* amorphous InGaZnO4, O atom (bonded to 1 In and 2 Ga; 2.66 Å from the defect) at an O vacancy holding one H (charge +1; as H on metal; the missing O was bonded to 3 In and 1 Ga; nearest metals Ga at 1.9 Å, In at 2.2 Å, In at 2.4 Å, In at 2.6 Å and Ga at 3.6 Å): HSE06 on r2SCAN geometries (remark: such values missed their lab check; a learned potential made the glass) C_Q (e²qQ/h) of ¹⁷O 5.69 MHz